Computed values

B3LYP-D4/C-PCM predicts that the second TS in the Ga-N bond-breaking reaction of the GaN model cluster GaCl₂(H₂O)-NHGa(OH)₂(H₂O) with HF₂⁻(aq) (3 further explicit waters, etchant at 1 mol/L, a path on which the metal first binds the new group; at this point: Ga-F forms and 2 H transfers) has a Ga–N distance to the leaving group of 1.949 Å, a modulus of the imaginary frequency ω_i of 80 1/cm, a length of the forming Ga–F bond of 2.596 Å and a bond angle between the attacking and departing groups of 75 degrees.